Calculated properties

| Compound | System | Theory | Cu height above the topmost atoms of the clean surface [Å] | Cu displacement from the ideal lattice site [Å] | Closest copper–silicon contact distance [Å] | Closest copper–titanium contact distance [Å] | q_Bader(Cu) [e] | Largest host-lattice atomic displacement u_max [Å] |
|---|---|---|---|---|---|---|---|---|
| Cu substituting for one Ti atom at a depth of 0.4 Å in Si/Ti-terminated TiSi(210) | b shortest, a longest axis (b < c < a) | rev-vdW-DF2 | -0.57 | 0.27 | 2.39 | 2.90 | -0.12 | 0.11 |